Simulation summary

Crystal; Symmetry; Case; Functional; Nuclear quadrupole coupling constant of ¹⁷O [MHz]; Voronoi spin population of the atom [electrons]
α-Al2O3; R-3c; N on O's site next to interstitial Cu, charge +2, spin 1, about C1 symmetry, nucleus: O with 4 Al at 1.90 to 2.08 Å and 1 Cu at 2.01 Å, 2.01 Å from the atom with the most spin; r²SCAN on HSE06 geometries; 2.07; 0.051